compound; symmetry; system; functional; atomic volume [Å³ per atom]
trigonal ordered Ga0.75Al0.25Se0.625S0.375; P3m1; at 4 GPa; DFT-LDA; 20.7
cubic VCrMnGe; F-43m; -; PET-OMat-S (machine-learned potential); 12.5
cubic NbPtCu4; F-43m; +3.6% biaxial strain in the (001) plane; SG4; 13.2
orthorhombic Mo3Pt5; Pbam; -; MEAM (force field); 14.8